First-principles data

1. Zr3Nb3C4 in P3m1: GGA-PBEsol ΔHf -0.6 eV per atom